First-principles data

a-Al2O3 (7.2 OH/nm²), reaction O-H* + WCl5 → O-WCl4* + HCl at a full inhibitor layer of (dimethylamino)trimethylsilane (bound by SiMe3(NMe2) + H* → SiC3H9* + C2H7N; 2.7 per nm²), lateral cell area: 1.11 nm² / r2SCAN+rVV10 (remark: not checked against measurements; one patch of a glass that a learned potential made; the slab has a lower form) / E(adsorbed products) − E(separated reactants) -0.04 eV / reaction energy including product desorption, relative to the separated reactants -0.24 eV
surface decomposition of MoOCl* to MoO* + Cl* on the Si termination of Mo5Si3(110) / optB88-vdW//rev-vdW-DF2 (remark: this method puts whole depositions too far uphill) / energy change of the surface reaction, each species adsorbed on its own 0.10 eV
a-HfO2 (6.7 OH/nm²), reaction OH* + CF3C2H4SH → C3H4F3S* + H2O, lateral cell area: 1.19 nm² / r2SCAN+rVV10 (remark: not checked against measurements; one patch of a glass that a learned potential made) / E(adsorbed products) − E(separated reactants) -1.05 eV / reaction energy including product desorption, relative to the separated reactants 0.58 eV / energy cost of desorbing the volatile by-product 1.63 eV
clean Si(001)-2x1, reaction BH3(g) → BH2* + H* (dissociative adsorption; BH2 goes to the C atom and H to the Si atom) at the two atoms of one dimer (bare Si and bare C), 2.36 nm² slab cell / rev-vdW-DF2//r2SCAN+rVV10 (remark: not checked against measurements) / energy of the product relative to the separated reactants -2.44 eV
amorphous InGaZnO4, reaction Ga-O + HF → Ga-F + H-O of one molecule with one Ga-O bond, mean over 3 typical bonds / PBE0-D3(BJ) on r2SCAN+rVV10 geometries (remark: the same calculation in r2SCAN+rVV10 missed its lab check on reaction energies; a learned potential made the glass; the search is unsure in glasses with a metal; many such bonds gave no path; at some sites the attacked bond doesn't fully break; at some sites it includes a lasting rearrangement of the glass) / reaction energy relative to the gas-phase molecule and the pristine glass (negative = exothermic) -0.21 eV
bare W(110), reaction SiMe2Cl2 → SiC2H6* + Cl* + Cl* (SiMe2Cl2 = dichlorodimethylsilane), 1.13 nm² cell / r2SCAN+rVV10 (remark: not checked against measurements) / reaction energy before product desorption, relative to the separated reactants, with the surface annealed -3.71 eV
ligand dissociation step CpAl(N(CH3)2) → Al(N(CH3)2) + Cp on IrAl(110) (Al/Ir-terminated, all species adsorbed) / rev-vdW-DF2 (remark: this method puts whole depositions too far uphill) / energy change of the surface reaction, each species adsorbed on its own 0.06 eV
Ir(111) with 3.9×10¹⁴ O/cm² on its terrace, etch step *IrO2 + *O → IrO3(g) (the Ir is an adatom, and takes O from the terrace), lateral cell area of 1.02 nm² / r2SCAN+rVV10 (remark: not checked against measurements; the open-shell product is less sure) / reaction energy to the separated products 3.88 eV / energy of the desorbed gaseous product relative to its adsorbed state 2.94 eV